| Compound | Case | Method | Remark | Result |
|---|---|---|---|---|
| a-Ga-Zn-O (cation ratio Ga:Zn = 1:5) | Zn atom (bonded to 4 O; 2.59 Å from the defect) at interstitial H (charge +1; as a hydroxyl; nearest metals Zn at 2.4 Å, Ga at 2.5 Å, Zn at 2.6 Å, Zn at 2.6 Å and Zn at 2.8 Å) | HSE06 on r2SCAN geometries | such values missed their lab check; a learned potential made the glass; includes a lasting rearrangement of the glass | ⁶⁷Zn quadrupole coupling C_Q (eQV_zz/h) -19.4 MHz |
| amorphous In-Zn oxide (In:Zn = 1:2) | Zn atom (bonded to 5 O at 1.95 to 2.46 Å), defect-free, quenched sample 4 | r2SCAN with semicore states | such values missed their lab check; a learned potential made the glass | ⁶⁷Zn quadrupole coupling C_Q (eQV_zz/h) -17.0 MHz |
| a-Ga-Zn-O (cation ratio Ga:Zn = 1:2) | Zn atom (with a share of the trapped electrons; neighbours O at 1.86 and 1.99 Å; nearest metal Ga at 2.37 Å; 1.39 Å from the defect) at an O vacancy (charge 0; the missing O was bonded to 1 Ga and 3 Zn; nearest metals Zn at 1.4 Å, Ga at 1.7 Å, Zn at 2.5 Å, Zn at 2.7 Å and Zn at 2.8 Å) | HSE06 on r2SCAN geometries | such values missed their lab check; a learned potential made the glass | ⁶⁷Zn quadrupole coupling C_Q (eQV_zz/h) 49.8 MHz; ηQ 0.68 |
| amorphous 2:1:3 indium-gallium-zinc oxide | Zn atom (neighbours O at 1.95, 1.96 and 2.00 Å; H at 1.66 Å; nearest metal Zn at 2.76 Å; 1.66 Å from the defect) at an O vacancy holding one H (charge +1; as H on metal; the missing O was bonded to 1 Ga and 3 Zn; nearest metals Zn at 1.8 Å, Zn at 2.0 Å, Zn at 2.3 Å, Ga at 2.9 Å and Zn at 3.4 Å) | DFT-r2SCAN | such values missed their lab check; a learned potential made the glass | ⁶⁷Zn quadrupole coupling C_Q (eQV_zz/h) 9.1 MHz; ηQ 0.68 |
| amorphous 5:1:6 indium-gallium-zinc oxide | Zn atom (bonded to 4 O; 2.20 Å from the defect) at an O vacancy (charge +2; the missing O was bonded to 2 In and 2 Zn; nearest metals Zn at 2.2 Å, In at 2.2 Å, Zn at 2.6 Å, In at 2.6 Å and Ga at 3.3 Å) | LAK on r2SCAN geometries | such values missed their lab check; a learned potential made the glass | ⁶⁷Zn quadrupole coupling C_Q (eQV_zz/h) -25.9 MHz |
| a-In-Zn-O (cation ratio In:Zn = 1:3) | Zn atom (bonded to 4 O; 3.38 Å from the defect) (the higher in coupling of 2 such) at interstitial H (charge -1; as H on metal; nearest metals Zn at 1.7 Å, Zn at 1.8 Å, Zn at 2.4 Å, Zn at 3.0 Å and Zn at 3.3 Å) | HSE06 on r2SCAN geometries | such values missed their lab check; a learned potential made the glass; it may ionize in a larger cell; usually not the lowest form at this charge | ⁶⁷Zn quadrupole coupling C_Q (eQV_zz/h) 38.0 MHz |
| amorphous 1:1:2 indium-gallium-zinc oxide | Zn atom (bonded to 5 O; 3.68 Å from the defect) at an O vacancy holding one H (charge +1; as H on metal; the missing O was bonded to 2 Ga and 1 Zn; nearest metals Ga at 1.8 Å, Zn at 2.2 Å, Ga at 2.9 Å, Zn at 3.1 Å and Zn at 3.2 Å) | HSE06 on r2SCAN geometries | such values missed their lab check; a learned potential made the glass; includes a lasting rearrangement of the glass | ⁶⁷Zn quadrupole coupling C_Q (eQV_zz/h) 26.1 MHz |
| amorphous 1:3:6 indium-gallium-zinc oxide | Zn atom (bonded to 4 O at 1.90 to 2.10 Å), quenched structure 8, no defects | r2SCAN with semicore states | such values missed their lab check; a learned potential made the glass | ⁶⁷Zn quadrupole coupling C_Q (eQV_zz/h) -21.3 MHz |
| a-Ga-Zn-O (cation ratio Ga:Zn = 1:1) | Zn atom (bonded to 5 O; to 4 O without the defect; 2.55 Å from the defect) at an O vacancy (charge +2; the missing O was bonded to 4 Zn; nearest metals Zn at 1.8 Å, Zn at 2.1 Å, Zn at 2.4 Å, Zn at 2.5 Å and Ga at 3.0 Å) | LAK on r2SCAN geometries | such values missed their lab check; a learned potential made the glass; the sign means little, as η is near 1 | ⁶⁷Zn quadrupole coupling C_Q (eQV_zz/h) 17.9 MHz |
| a-In-Zn-O (cation ratio In:Zn = 1:5) | Zn atom (bonded to 4 O; to 5 O without the defect; 2.08 Å from the defect) at an O vacancy (charge 0; the missing O was bonded to 4 Zn; nearest metals Zn at 1.7 Å, Zn at 1.8 Å, Zn at 1.9 Å, Zn at 2.1 Å and Zn at 3.2 Å) | HSE06 on r2SCAN geometries | such values missed their lab check; a learned potential made the glass; it may ionize in a larger cell | ⁶⁷Zn quadrupole coupling C_Q (eQV_zz/h) -8.8 MHz |
| amorphous In-Zn oxide (In:Zn = 2:1) | Zn atom (bonded to 4 O; 3.65 Å from the defect) (the lower in coupling of 2 such) at an O vacancy (charge +2; the missing O was bonded to 1 In and 3 Zn; nearest metals Zn at 1.9 Å, Zn at 2.3 Å, Zn at 2.4 Å, In at 2.5 Å and In at 3.3 Å) | HSE06 on r2SCAN geometries | such values missed their lab check; a learned potential made the glass; the sign means little, as η is near 1 | ⁶⁷Zn quadrupole coupling C_Q (eQV_zz/h) 14.4 MHz |
| amorphous In-Zn oxide (In:Zn = 1:1) | Zn atom (bonded to 5 O at 1.96 to 2.15 Å), defect-free, quenched sample 5 | LAK on r2SCAN geometries | such values missed their lab check; a learned potential made the glass | ⁶⁷Zn quadrupole coupling C_Q (eQV_zz/h) 14.7 MHz |